We ran r²SCAN on a free-standing 0.48 nm thick (100) film of W [Im-3m] (3 atomic layers, 300 K, current along [011]) (remark: not checked against measurements; magnetic here, unlike the bulk, perhaps spuriously; functionals differ widely on its moments) and found that its ballistic conductance per unit width at E − E_F = -0.2 eV is 9.27 G₀/nm, its ballistic conductance per unit width at E − E_F = -0.1 eV is 8.55 G₀/nm, its ballistic conductance per unit width at E − E_F = +0.1 eV is 7.74 G₀/nm and its ballistic conductance per unit width at E − E_F = +0.2 eV is 7.92 G₀/nm.
When the gas-phase dissociative ionization e⁻ + Co(iPr-amd) → Co + iPr-amd⁺ (rearranged) + 2 e⁻ (iPr-amd: N,N'-diisopropylacetamidinato) is calculated with ωB97M-V//ωB97X-D3(BJ) (remark: not checked against measurements), the thermochemical reaction threshold ΔE(0 K) is 8.78 eV.
When an O atom (bonded to 2 In and 2 Zn; to 2 In and 1 Zn without the defect; 3.32 Å from the defect) at an O vacancy (charge +2; the missing O was bonded to 1 In and 3 Zn; nearest metals Zn at 1.8 Å, Zn at 2.4 Å, Zn at 2.5 Å, Zn at 2.9 Å and In at 3.2 Å) in non-crystalline In–Ga–Zn oxide with [In]:[Ga]:[Zn] = 5:1:6 is calculated with r²SCAN (remark: such values missed their lab check; a learned potential made the glass), the oxygen-17 quadrupolar coupling C_Q is -2.24 MHz and the asymmetry η_Q of the quadrupole coupling tensor is 0.72.
We ran transition-state theory on ωB97M-V//r2SCAN+rVV10 on the reaction N-H* + Hf(MeCp)2Me(OMe) → N-Hf(MeCp)2(OMe)* + CH4 (Hf(MeCp)2Me(OMe) = methoxo(methyl)bis(methylcyclopentadienyl)hafnium) at a full inhibitor layer of acetic acid (bound by AcOH + NH2* → C2H3O2* + NH3; 4.3 per nm²), less one molecule per cell, on a-Si3N4 surface bearing 4.3 NH2 groups and 4.3 NH groups per nm² (1.16 nm² cell, gas at 10 Pa) (remark: not checked against measurements; a spectator ligand has slipped on or left its metal; its edge-sharing tetrahedra may be unusually reactive; one patch of a glass that a learned potential made; the slab has a lower form; with estimated vibrations) and found that its activation energy of the reaction from the adsorbed state, from the local Arrhenius slope at 250 °C is 2.18 eV, its log10[k(250 °C)/s⁻¹] for the adsorbed precursor state reacting is -10.8, its decadic logarithm of the reverse reaction rate constant, k in s⁻¹, at 250 °C is -7.6 and its log10 of the probability of reaction per gas-surface collision at 250 °C is -18.9.